DFT results

[r2SCAN+SOC] Hf3CN2 (space group P4/mmm), neutral N monovacancy (V_N) (site 1 of 3), 48-atom host supercell, chemical potentials taken from the elemental phases (remark: doubtful: it includes the strain energy of another functional's geometry): formation enthalpy = 3.77 eV
[r2SCAN meta-GGA] Y-V-Ir compound Y2VIr3 (space group R-3m), neutral antisite Y on the Ir sublattice (Y_Ir), 24-atom host supercell, chemical potentials taken from the elemental phases: formation enthalpy = 3.62 eV
[DFT (PBEsol)] RuIr3 (space group C2/m), neutral Ir vacancy (site 1 of 3), 32-atom cell, Ir-rich: formation enthalpy = 2.54 eV
[DFT (PBEsol)] Be-W compound Be12W (space group I4/mmm), neutral antisite Be on the W sublattice (Be_W), supercell of 52 atoms, under tungsten-rich conditions: formation enthalpy = 2.57 eV